ordered MoGe₀.₅Si₁.₅ (P4/mmm, tetragonal) was studied in GGA-PBEsol, where its bulk modulus B0 equals 209 GPa.

Ba2AlNbO6 (Fm-3m) was studied in Hartree-Fock, where its bulk modulus B0 equals 184 GPa.

Ga₇P₄As₂Sb (R3m, rhombohedral) was studied in GGA-PBEsol, where its bulk modulus B0 equals 73 GPa.

Within SevenNet-l3i5 (machine-learned potential), calcium palladium oxide (Ca₂PdO₄) (Cmmm, orthorhombic) is found to have a bulk modulus B0 of 94 GPa.

manganese platinum carbide (Mn₃PtC) (P4̄m2, tetragonal) was studied in r²SCAN, where its bulk modulus B0 equals 145 GPa.

Within GGA-PBEsol, Ba₂ZnAl₇ intermetallic (P4̄m2, tetragonal) is found to have a bulk modulus B0 of 56 GPa.

trirutile zinc tantalate was studied in MACE-MPA-0 (machine-learned potential), where its bulk modulus B0 equals 182 GPa.

In3YSb2S6 (Cm) was studied in GGA-PBEsol, where its bulk modulus B0 equals 33 GPa.